DFT results

ordered Hf0.5Ti0.25Zr0.25N in P2/m, lattice parameters set to Hf2TiNbN4 values by DFT-r2SCAN => electron-phonon resistivity at 300 K 18.6 uOhm cm
Hf2CS in R-3m by DFT-PBEsol => electron-phonon resistivity at 300 K 29.8 uOhm cm
Y2PdSn3 in Cm by DFT-r2SCAN => electron-phonon resistivity at 300 K 97.0 uOhm cm
CaCu2Zn2 in I4/mmm by DFT-r2SCAN => electron-phonon resistivity at 300 K 10.6 uOhm cm
N4V3W in Cmm2 by DFT-r2SCAN => electron-phonon resistivity at 300 K 10.7 uOhm cm
Mo5Nb in P4/mmm by DFT-PBEsol => electron-phonon resistivity at 300 K 5.2 uOhm cm
La2PTe in P4/mmm, on the lattice of La2AsTe by DFT-PBEsol => electron-phonon resistivity at 300 K 23.8 uOhm cm
YAu2Al2 in I4/mmm by DFT-PBEsol => electron-phonon resistivity at 300 K 17.0 uOhm cm